Simulation summary

Q: What does GGA-PBEsol give for orthorhombic Ca4Cu3AgCo2O4S4 (C222) (remark: doubtful)?
A: The net magnetic moment μ is 0.19 μB/atom.